At the r2SCAN + a Boltzmann size-effect model level, MoPt (Pmma) ((010) top surface, current in that plane and perpendicular to [100], single crystal with fully diffuse surfaces) (remark: not checked against measurements; its bulk resistivity comes from a calculation that missed its lab check) shows a 295 K resistivity of a 5 nm-thick film of 50.1 micro-ohm cm, a 295 K resistivity of a 10 nm-thick film of 41.9 micro-ohm cm and a 295 K resistivity of a 20 nm-thick film of 37.4 micro-ohm cm.
At the ωB97M-V//ωB97X-D3(BJ) level, the gas-phase dissociative electron attachment e⁻ + B(tBu)Cl2 → BCl2⁻ + tBu (remark: not checked against measurements) shows a thermochemical reaction threshold ΔE(0 K) of 2.77 eV.
At the r2SCAN+rVV10 on r2SCAN geometries level, an added K atom in a-La₂Si₂O₇ (Fermi level in the centre of the gap) (remark: not checked against measurements; a learned potential made the glass) shows a preferred charge state of 1 e.
According to PBEsol ΔSCF on r2SCAN geometries, B on Ge's site next to P on Ge's site in diamond-cubic Ge (Fd-3m) (at the measured lattice, charge 0, atom: Ge with 1 P at 2.45 Å and 3 Ge at 2.46 to 2.49 Å, 2.4 Å from the defect) (remark: such values missed their lab check; one k-point can split like atoms by about 0.3 eV) has a Ge 2p core-level binding energy shift from the defect-free crystal of 0.32 eV.
At the r²SCAN level, an O atom (bonded to 1 In, 1 Ga and 1 Zn at 1.78 to 2.16 Å) in amorphous phase of InGaZnO₄ (270 K/ps quench) (pristine, quenched model 2) (remark: such values missed their lab check; a learned potential made the glass) shows a ¹⁷O quadrupole coupling C_Q (eQV_zz/h) of 4.54 MHz and a η_Q of 0.39.
According to transition-state theory on RPBE with r2SCAN+rVV10's prefactor, an isolated Cu adatom on Mo(110) with 0.25 ML of Cu substituted into the surface layer (remark: not checked against measurements; the added element's arrangement is assumed) has a Γ_hop per path in the easiest direction at 25 °C of 2.8e+06 s⁻¹, a Γ_hop per path in the easiest direction at 100 °C of 4.4e+07 s⁻¹, a Γ_hop per path in the easiest direction at 250 °C of 1e+09 s⁻¹ and a Γ_hop per path in the easiest direction at 400 °C of 6e+09 s⁻¹.
According to PBEsol on HSE06 geometries, Cu replacing In (CuIn) in bixbyite indium oxide (Ia3̄) (charge -1, spin 1/2, on the In site with 6 O at a mean 2.19 Å, about C2 symmetry, nucleus: O with 3 In at 2.07 to 2.14 Å, 2.43 Å from the atom with the most spin, mean of 2 alike) (remark: the sign means little, as η is near 1) has an electric quadrupole interaction constant eQV_zz/h of O-17 of 2.07 MHz.
At the HSE level, V_O + N near the interface of a-HfO₂ on a-InGa₃Zn₂O₈ (distance from interface 1 into the amorphous HfO₂: 1.0 Å) (remark: one site in one model) shows a net spin moment, q = +4 of 1 μ_B, a nearest-neighbor distance of the N atom, to O, charge state +4 of 1.303 angstrom, an IAO charge of the N atom, charge state +4 of 0.10 e and a Hirshfeld spin population of the most spin-polarized atom, N, charge state +4 of 0.49 μ_B.
At the rev-vdW-DF2 level, the reaction Ru(dmpd)* + H* → Ru* + Hdmpd* on Ru(0001) (Hdmpd: 2,4-dimethyl-1,3-pentadiene, dmpd: 2,4-dimethylpentadienyl) (remark: the saddle is only one stage's, and another may be higher; DFT didn't follow the whole path) shows a d(Ru–C) at the transition state for the bond being cleaved of 2.79 angstrom, a C-H bond length in the transition state (forming bond) of 1.12 angstrom, a magnitude of the TS imaginary frequency with the slab atoms held fixed of 59 cm^-1, a net Bader charge on the adsorbate in the activated complex of -0.40 e and a zero-point energy correction to the forward activation energy of 0.12 eV.
At the scalar-relativistic r2SCAN level, an isolated pair of neutral He and Mg atoms (lowest electronic state found) shows an energy spacing of the two most stable electronic configurations identified at an interatomic distance of 0.6 Å of 0.84 eV, an energy spacing of the two most stable electronic configurations identified at an interatomic distance of 0.7 Å of 0.98 eV, an energy spacing of the two most stable electronic configurations identified at an interatomic distance of 0.9 Å of 0.99 eV and an energy spacing of the two most stable electronic configurations identified at an interatomic distance of 1 Å of 0.99 eV.
According to r2SCAN on r2SCAN+rVV10 geometries, an N atom (in C4H13N2OZr; bonded to 2 C and Zr) of the adsorbed product of the step O-Zr(NMe2)3* + H2O → O-Zr(NMe2)2(OH)* + HNMe2 (earlier: Zr(NMe2)4 binds at O-H and loses NMe2 as HNMe2) on surface-hydroxylated m-ZrO₂(1̄11) (4.5 OH_br/nm²) (adsorption density 0.75 nm⁻²) (remark: the product may have lower forms) has a net Bader charge of the nitrogen atom in the ground state of -1.31 e, a Q_Bader of N (final state, incl. core-hole charge) of -1.22 e and a change in adsorbate Bader electron population from the ground state to the core-hole state (overestimates electron transfer) of 0.22.
At the ωB97M-V//r2SCAN+rVV10 level, the reaction Si-H* + PH3 → Si-PH2* + H2 on H-passivated Si(100)-2×1 with each dimer atom bonded to one H (1.18 nm² periodic slab model) (remark: not checked against measurements) shows an energy of the adsorbed products relative to the separated reactants of -0.25 eV, a net reaction energy with reactants and products at infinite separation of -0.21 eV and a desorption energy of the gaseous by-product of 0.05 eV.
According to r2SCAN+rVV10, polar orthorhombic (Pca21) Hf0.5Zr0.5O2 with Si on 9.38% of the cation sites (stress-free, one quasi-random Zr15Hf14Si3O64 cell) has a density (ρ) of 7.769 g/cm3 and an effective frequency of the polar phonons of 259 cm^-1.
At the RPBE//rev-vdW-DF2 level, CH3 adsorbed on Al/Ni-terminated NiAl(110) precovered with 8.5 CH3 per nm² (periodic surface cell of 0.94 square nanometres) (remark: the same calculation in rev-vdW-DF2 missed its lab check on clean surfaces) shows an adsorption energy E_ads (negative = bound) of 0.04 eV and an adsorption energy relative to that on the clean surface (positive = destabilized) of 1.15 eV.
At the HSE06 on r2SCAN+rVV10 geometries level, B1-phase GaN with Mg occupying 8.33% and Zr occupying 8.33% of cation sites (fully relaxed, single Ga₄₀Mg₄Zr₄N₄₈ SQS) (remark: this method missed its lab check) shows a calculated band-gap energy (counting any defect levels) of 2.43 eV.
At the r2SCAN+rVV10 level, an m-Hf₀.₅Zr₀.₅O₂ (1̄01) slab in vacuum (P21/c, 8 cation layers) (cations ordered in alternating Hf and Zr planes, 5 H₂O per surface, in-plane cell area 35 Å²) (remark: not checked against measurements) shows a σ_surf along the 5.21 Å cell vector (tension-positive convention) of 1.06 N/m, an in-plane surface stress normal to the 5.21 Å lattice vector (positive = tensile) of 1.94 N/m and a magnitude of the surface shear stress along the 5.21 Å cell edge of 0.01 N/m.
At the ωB97M-V/SMD//B3LYP-D4 level, the first transition state in the aqueous cleavage of the Si-C bond of Si(CH2SiH3)(OH)2-CH2SiH3 (a cluster model of SiC or SiCO) by F⁻ (3 further explicit waters, etchant at 1 mol/L, associative path; at this point: Si-F forms) shows a Si(central)–C(leaving) Wiberg index of 0.77, a central Si atomic charge (IAO) of 1.69 e, an IAO-derived partial atomic charge on the C being displaced of -1.10 e and a bond order (Wiberg) of the nascent Si–F bond of 0.22.
At the r2SCAN on HSE06 geometries level, Si replacing Hf (SiHf) in ferroelectric orthorhombic hafnium oxide (charge -1, spin 1/2, about C1 symmetry, nucleus: Hf with 7 O at 2.10 to 2.25 Å, 3.28 Å from the atom with the most spin) (remark: the electron may be partly the host's own) shows a net unpaired spin inside the atomic Voronoi polyhedron of 0.008 electrons.
According to optB88-vdW//rev-vdW-DF2, SiH₂I₂ on the Co/Si-terminated (110) surface of CoSi₂ (remark: the same calculation in rev-vdW-DF2 missed its lab check on binding energies) has a harmonic Gibbs free energy of adsorption at 10 Pa and 200 °C of 0.29 eV, a harmonic Gibbs free energy of adsorption at 10 Pa and 300 °C of 0.55 eV and a harmonic Gibbs free energy of adsorption at 10 Pa and 400 °C of 0.80 eV.
According to harmonic transition-state theory on RPBE//rev-vdW-DF2, the reaction PtO(acac)* → Pt(acac)* + O* on Pt(111) (acac: acetylacetonate) has a log10 of the forward rate constant in s⁻¹ at 200 °C of 12.8, a log10 of the forward rate constant in s⁻¹ at 300 °C of 13.0, a log10 of the forward rate constant in s⁻¹ at 400 °C of 13.1 and a log10 of the reverse reaction rate per site in s⁻¹ at unit coverages and 300 °C of 5.9.
At the rev-vdW-DF2 level, the reaction cyclo[CH(Si)CHCHCHCH]* → (Cp)* + Si* on Si-terminated PtSi(011) (axes b < a < c) (remark: this method missed its lab check) shows a reaction barrier measured from the adsorbed reactant of 0.72 eV.
According to optB88-vdW//r2SCAN+rVV10, (cyclopentadienyl)tris(dimethylamido)hafnium adsorbed on a full inhibitor layer of isopropanol (bound by iPrOH → C3H7O* + ½ H2; 4.0 per nm²), less one molecule per cell, on clean W(110) surface (1.48 nm² periodic slab model) (remark: not checked against measurements) has an adsorption energy of the intact molecule, negative when bound of -0.93 eV.
At the r²SCAN level, the Ta-terminated rock-salt TaN(111) / C54 TiSi2(001) junction (listed from the bottom up, matched at 7:3 surface cells, strained by up to 0.3%, each crystal's close-packed rows turned from the last one's by 18°, with a the shortest axis and c the longest) (remark: this method missed its lab check; an idealized interface) shows a W_ad (TiSi₂ on TaN) of 4.39 J m⁻².
According to HSE06 ΔSCF on r2SCAN+rVV10 geometries, a C atom (in C13H17HfO; bonded to 3 H and C; one of 2 alike) of the adsorbed product of the step O-H* + Hf(MeCp)2Me(OMe) → O-Hf(MeCp)2(OMe)* + CH4 on SiO₂(101) (α-cristobalite, single SiOH: 4.9 nm⁻²) (adsorption density 0.61 nm⁻²) (remark: not checked against measurements; the product may have lower forms) has a core-level C 1s binding-energy shift (relative to C bonded to 3 H and C in gaseous Hf(MeCp)2Me(OMe)) of -0.18 eV.